First-principles data

RuCu (P4/nmm) / GGA-PBEsol / in-plane ρλ product: 4.968 10⁻¹⁶ Ω m² / ρλ along the c-axis: 10.81 10⁻¹⁶ Ω m²
Zr₄PdZn (P4/mmm) / GGA-PBEsol / in-plane ρλ product: 11.85 10⁻¹⁶ Ω m² / ρλ along the c-axis: 21.02 10⁻¹⁶ Ω m² / ν_VRH: 0.325 / longitudinal sound speed in the polycrystalline material: 4.910 km/s / transverse elastic wave velocity in the polycrystal: 2.501 km/s / θD from the mean sound velocity: 310.1 K